Task: estimate the PBE result for MgCuZn2O4 (space group P-42m).
Answer: net magnetic moment μ 0.12 μB/atom